Q: What does r²SCAN+rVV10 give for monoclinic Y4AsTe2Se (space group P2/m, no. 10)?
A: The ħω_p is 3.48 eV, the √⟨v_F²⟩ is 5.89 ×10⁵ m/s, the ρ·λ is 25.1 ×10⁻¹⁶ Ω m², the smallest principal plasma frequency is 2.68 eV, the maximum plasma frequency is 3.92 eV and the ρ0λ along the best axis is 20.2 ×10⁻¹⁶ Ω m².

Task: estimate the r²SCAN result for orthorhombic MgAg14Ga intermetallic (space group Amm2, no. 38).
Answer: ħω_p 6.66 eV, √⟨v_F²⟩ 10.2 ×10⁵ m/s, ρ·λ 12.4 ×10⁻¹⁶ Ω m², smallest principal plasma frequency 6.48 eV, maximum plasma frequency 6.86 eV and ρ0λ along the best axis 11.8 ×10⁻¹⁶ Ω m²

Q: What does r²SCAN give for hexagonal Ca3PtAl3Si2 (calcium platinum aluminum silicide) (space group P-62m, no. 189)?
A: The ħω_p is 3.34 eV, the √⟨v_F²⟩ is 4.94 ×10⁵ m/s, the ρ·λ is 24.8 ×10⁻¹⁶ Ω m², the smallest principal plasma frequency is 2.84 eV, the maximum plasma frequency is 3.56 eV and the ρ0λ along the best axis is 22.7 ×10⁻¹⁶ Ω m².

Q: What does r²SCAN give for YMgAgZn (space group F-43m)?
A: The ħω_p is 5.15 eV, the √⟨v_F²⟩ is 6.83 ×10⁵ m/s and the ρ·λ is 13.4 ×10⁻¹⁶ Ω m².

Task: estimate the r²SCAN result for orthorhombic TaCoGe (tantalum cobalt germanide) (space group Pnma, no. 62).
Answer: ħω_p 1.28 eV, √⟨v_F²⟩ 1.97 ×10⁵ m/s, ρ·λ 66.2 ×10⁻¹⁶ Ω m², smallest principal plasma frequency 1.04 eV, maximum plasma frequency 1.58 eV and ρ0λ along the best axis 47.8 ×10⁻¹⁶ Ω m²

Q: What does r²SCAN give for tetragonal Zr2NbGe2 (zirconium niobium germanide) (space group P4/mbm, no. 127)?
A: The ħω_p is 3.46 eV, the √⟨v_F²⟩ is 4.79 ×10⁵ m/s, the ρ·λ is 20.3 ×10⁻¹⁶ Ω m², the smallest principal plasma frequency is 3.21 eV, the maximum plasma frequency is 3.57 eV and the ρ0λ along the best axis is 19.3 ×10⁻¹⁶ Ω m².

Task: estimate the r²SCAN result for ZrCo5P2 (space group Immm).
Answer: ħω_p 2.40 eV, √⟨v_F²⟩ 2.28 ×10⁵ m/s, ρ·λ 21.0 ×10⁻¹⁶ Ω m², smallest principal plasma frequency 1.51 eV, maximum plasma frequency 3.04 eV and ρ0λ along the best axis 12.8 ×10⁻¹⁶ Ω m²

Q: What does r²SCAN give for tetragonal ScRhIn4Ga intermetallic (space group P4/mmm, no. 123)?
A: The ħω_p is 4.91 eV, the √⟨v_F²⟩ is 7.49 ×10⁵ m/s, the ρ·λ is 16.1 ×10⁻¹⁶ Ω m², the smallest principal plasma frequency is 4.12 eV, the maximum plasma frequency is 5.26 eV and the ρ0λ along the best axis is 14.3 ×10⁻¹⁶ Ω m².